Mn substituting for Al at the Σ5 (210)[001] symmetric tilt grain boundary in L12 Al3Sc, one solute atom per 1.12 nm² by r2SCAN (remark: not checked against measurements) → segregation energy from a substitutional site in bulk Al3Sc (negative if bound) (most stable site) -0.58 eV